Calculated properties

We ran HSE06 with spin–orbit coupling on p-type transport in AlPS4 in No. 23 and found that its max. power factor/τ (T = 300 K) is 11 ×10¹⁰ W/(m K² s), its max. power factor/τ (T = 600 K) is 24 ×10¹⁰ W/(m K² s) and its max. power factor/τ (T = 900 K) is 31 ×10¹⁰ W/(m K² s).

We ran r2SCAN+U on NiRhAsO6 in No. 163 (at 300 K) and found that its phonon frequency at 50% of cumulative κ_lat (grain size 100 nm) is 114 cm⁻¹ and its phonon frequency at 90% of cumulative κ_lat (grain size 100 nm) is 231 cm⁻¹.